DFT results

compound  case  theory  remark  result
gas-phase reaction Te(OEt)2 → TeH(OEt) + MeCHO  -  ωB97M(2)//PBE0-D3(BJ)  not checked against measurements  reaction enthalpy at 298 K 50.3 kJ/mol
gas-phase reaction ZnH(nPr) → Zn + C3H8  -  PBE0-D3(BJ)  not checked against measurements  reaction enthalpy at 298 K -43.3 kJ/mol; reaction entropy at 298 K and 1 bar 97 J/(mol K)
the gas-phase reaction SiMe3(OMe) + H2O → SiMe3(OH) + MeOH  -  PBE0-D3(BJ)  not checked against measurements  reaction enthalpy at 298 K 3.9 kJ/mol; reaction entropy at 298 K and 1 bar 15 J/(mol K)
gas-phase reaction TeH(NHtBu) → TeH(NH2) + Me2C=CH2  -  CCSD(T)//PBE0-D3(BJ)  not checked against measurements  reaction enthalpy at 298 K 72.9 kJ/mol
gas-phase reaction SiF3(StBu) → SiF3(SH) + Me2C=CH2  -  ωB97M(2)//PBE0-D3(BJ)  not checked against measurements  reaction enthalpy at 298 K 80.8 kJ/mol
abstraction reaction TiF<sub>4</sub> + H → TiF<sub>3</sub> + HF in the gas phase  -  r²SCAN-D4//ωB97X-D3(BJ)  the same calculation in ωB97M-V missed its lab check on transition metals' reaction enthalpies  reaction enthalpy at 298 K 25.4 kJ/mol
gas-phase reaction SiMe3(NC4H8) + HF → SiMe2F(NC4H8) + CH4  NC4H8: pyrrolidino  PBE0-D3(BJ)  -  reaction enthalpy at 298 K -153.5 kJ/mol; reaction entropy at 298 K and 1 bar -4 J/(mol K)
gas-phase abstraction SiH(N(CH3)2)3 + OH → Si(N(CH3)2)3 + H2O  -  r²SCAN-D4//ωB97X-D3(BJ)  -  reaction enthalpy at 298 K -105.6 kJ/mol
gas-phase reaction Al(C2H5)2Cl → Al(C2H5) + CH3CH2Cl  -  CCSD(T)//PBE0-D3(BJ)  not checked against measurements  reaction enthalpy at 298 K 320.8 kJ/mol
the gas-phase abstraction Ir(EtCp)(chd) + CH3 → Ir(cyclo[C(CHCH3)CHCHCHCH])(chd) + CH4  chd: 1,3-cyclohexadiene  r²SCAN-D4//ωB97X-D3(BJ)  the same calculation in ωB97M-V missed its lab check on transition metals' reaction enthalpies  reaction enthalpy at 298 K -70.7 kJ/mol
gas-phase reaction SnCl3(NMe2) → SnHCl3 + MeN=CH2  -  CCSD(T)//PBE0-D3(BJ)  not checked against measurements  reaction enthalpy at 298 K 99.1 kJ/mol
gas-phase reaction MoF6 + cyclo[NHSiH2NHSiH2] → Mo(cyclo[NSiH2NHSiH2])F5 + HF  second reactant: a molecular model of a silazane ring of two Si; surface modeled: silicon nitride  ωB97M-V//ωB97X-D3(BJ)  not checked against measurements; a structure keeps a stray imaginary mode  reaction enthalpy at 298 K 2.8 kJ/mol; Gibbs energy of reaction at 100 °C and 1 bar 4.9 kJ/mol; Gibbs energy of reaction at 200 °C and 1 bar 6.2 kJ/mol; Gibbs energy of reaction at 300 °C and 1 bar 7.5 kJ/mol; Gibbs energy of reaction at 400 °C and 1 bar 8.9 kJ/mol
gas-phase reaction Al(acac)Cl2 → Al(CH3C(O)CHC(CH2)O)Cl + HCl  acac: acetylacetonate  r²SCAN+rVV10//PBE0-D3(BJ)  not checked against measurements  reaction enthalpy at 298 K 309.8 kJ/mol
gas-phase reaction SnCl3(NHiPr) → SnCl3(NH2) + propene  -  ωB97M(2)//PBE0-D3(BJ)  not checked against measurements  reaction enthalpy at 298 K 75.0 kJ/mol
the gas-phase ligand exchange ScCl3 + Si2H6 → ScHCl2 + SiH3SiH2Cl  -  r²SCAN-D4//ωB97X-D3(BJ)  not checked against measurements  reaction enthalpy at 298 K 143.5 kJ/mol
gas-phase reaction Zr(CH3O)(MeCp)2(CH3) → Zr(MeCp)2(CH3) + CH3O  -  r²SCAN-D4//PBE0-D3(BJ)  not checked against measurements  reaction enthalpy at 298 K 406.6 kJ/mol
the gas-phase reaction MoOCl4 + Si(OOH)(OSiH3)3 → MoO(OOSi(OSiH3)3)Cl3 + HCl  second reactant: a molecular model of a hydroperoxide; surface modeled: silica  r²SCAN-D4//ωB97X-D3(BJ)  not checked against measurements; the new group bends back onto the metal, which a surface may not allow  reaction enthalpy at 298 K -34.7 kJ/mol
gas-phase oxidative addition of CH3CH2I to RhCl(PF3)2 to form Rh(C2H5)ClI(PF3)2  -  PBE0-D3(BJ)//ωB97X-D3(BJ)  the same calculation in ωB97M-V missed its lab check on transition metals' reaction enthalpies  reaction enthalpy at 298 K -95.6 kJ/mol
the gas-phase reaction Al(CH3)F2 → AlF + CH3F  -  rev-vdW-DF2//PBE0-D3(BJ)  not checked against measurements  reaction enthalpy at 298 K 313.4 kJ/mol
gas-phase reaction SiH3N(C(CH3)(NCH(CH3)2))(CH(CH3)2) → CH3CH(CH3)NC(CH3)NC(CH3)CH3 + SiH4  -  ωB97M(2)//PBE0-D3(BJ)  not checked against measurements  reaction enthalpy at 298 K 131.1 kJ/mol
the gas-phase abstraction RhF6 + CH3 → RhF5 + CH3F  -  CCSD(T)//ωB97X-D3(BJ)  the same calculation in ωB97M-V missed its lab check on transition metals' reaction enthalpies  reaction enthalpy at 298 K -288.8 kJ/mol
the gas-phase reaction SiCl3N(C(CH3)(NCH(CH3)2))(CH(CH3)2) → SiCl3N(C(CH3)(NCHCH3))(CH(CH3)2) + CH3  -  r²SCAN+rVV10//PBE0-D3(BJ)  not checked against measurements  reaction enthalpy at 298 K 279.5 kJ/mol
gas-phase reaction SiHMe(OEt)2 → SiHMe(OH)(OEt) + C2H4  -  ωB97M-V//PBE0-D3(BJ)  not checked against measurements  reaction enthalpy at 298 K 57.0 kJ/mol; Gibbs energy of reaction at 298 K and 1 bar 9 kJ/mol; Gibbs energy of reaction at 500 K and 1 bar -26 kJ/mol; Gibbs energy of reaction at 700 K and 1 bar -60 kJ/mol
gas-phase reaction WCl5 + SiH4 → WHCl4 + SiH3Cl  -  ωB97M-V//PBE0-D3(BJ)  not checked against measurements; spin-orbit coupling is treated only roughly  reaction enthalpy at 298 K -0.7 kJ/mol; Gibbs energy of reaction at 298 K and 1 bar -11 kJ/mol; Gibbs energy of reaction at 500 K and 1 bar -18 kJ/mol; Gibbs energy of reaction at 700 K and 1 bar -25 kJ/mol